Calculated properties

Mo2Ru3 (R-3m), +2% biaxial strain in the (10-10) plane; DFT (PBE); cell length a 2.722 Å; c-axis length 34.33 Å; ρ_calc 10.99 g/cm³; average nearest-neighbour interatomic distance 2.722 Å; shortest center-to-vertex distance in the Ru coordination polyhedron 2.722 Å; longest Ru–neighbour distance in the first coordination sphere 2.808 Å